Hf on In's site next to interstitial F in InGaZnO4 (P2/m) (with its cations ordered, on the In site with 6 O neighbours at a mean 2.19 Å, net spin 1 μB at charge +1 and 0 μB at charge 0, in a metastable form at charge 0) was studied in r2SCAN + one-dimensional multiphonon theory with HSE06 coupling (remark: from an extrapolated curve; other routes probably dominate; such values missed their lab check badly, and real capture can be far faster), where its direct MPE hole capture cross section at 300 K (initial charge 0) equals 5.8e-20 cm².
Within HSE06 + one-dimensional multiphonon theory, a nitrogen-site vacancy adjacent to magnesium on the gallium site in wurtzite GaN (net spin 1 μB at charge +1 and 0 μB at charge 0) (remark: one charge is never the lowest (negative U); such values missed their lab check badly, and real capture can be far faster) is found to have a direct MPE hole capture cross section at 300 K (initial charge 0) of 4.5e-15 cm², a direct MPE hole capture cross section at 150 K (initial charge 0) of 7.7e-15 cm², a direct MPE hole capture cross section at 450 K (initial charge 0) of 3.2e-15 cm², a hole capture coefficient Cp at 300 K by direct multiphonon capture, initial charge state 0 of 4.5e-08 cm³/s and an Ea of the hole-capture cross-section σp(T) around 300 K (initial charge state q = 0) of -0.02 eV.
Within r2SCAN + one-dimensional multiphonon theory with HSE06 coupling, rhodium on the magnesium site in B1 MgO (net spin 1 μB at charge +2 and 0 μB at charge +1) (remark: the carrier changes its orbital on the way; from an extrapolated curve; other routes probably dominate; such values missed their lab check badly, and real capture can be far faster) is found to have a direct MPE hole capture cross section at 300 K (initial charge +1) of 2.4e-24 cm².
Tc on Zr's site in monoclinic ZrO2 (P21/c) (net spin 3 μB at charge 0 and 2 μB at charge -1) was studied in DD-r2SCAN + one-dimensional multiphonon theory with HSE06 coupling (remark: from an extrapolated curve; such values missed their lab check badly, and real capture can be far faster), where its direct MPE electron capture cross section at 300 K (initial charge 0) equals 9.5e-17 cm².